First-principles data

r²SCAN run on CoGa₃Li₂Ni₆ (P3̄m1) finished: ΔEf = -0.27 eV per atom
r²SCAN+DMFT at 600 K with no U on the anions run on F₂K₂O₅SrTc₂ (I4/mmm), double counting: following, kelvin: 600 finished: magnetic-ion character at the poorer band edge in DMFT, set to 0 if gapless or if a wide band determines the gap = 0.00 %
HSE run on N₂OSr₂ (I4₁/amd) finished: ΔEf = -1.33 eV per atom
r²SCAN run on Ti7Mn8Ga (R3m) finished: V/N = 14.8 Å3/atom
r²SCAN run on CoNi4AsTe2 (R-3m) finished: net spin moment = 0.00 μ_B/atom
r²SCAN+rVV10 run on MgCO₃·5H₂O (P1̄) finished: shear modulus μ = 18 GPa, E = 47 GPa
r²SCAN run on BaCV (P4/nmm) finished: D_calc = 4.88 g/cc, signed distance to the hull of all other phases (positive above) = 248 meV atom⁻¹, atomisation energy per atom = 4.94 eV per atom, N(EF) = 0.44 per eV per atom
r²SCAN run on BSc₄ (P6̄m2) (remark: the magnetic order is undecided) finished: net spin moment = 0.46 μ_B/atom
r²SCAN run on Fe₃NaNi₄Sb₄ (P4̄3m) finished: net spin moment = 1.04 μ_B/atom
r²SCAN run on Cd3Cr9AsS15 (Pm), (010) surface finished: E_surf = 0.90 J m⁻²
r²SCAN+U run on FeHfNiO₅ (Pbam) finished: net spin moment = 0.00 μ_B/atom
r²SCAN run on H₈La₄Rh (Pm3̄m) finished: net spin moment = 0.00 μ_B/atom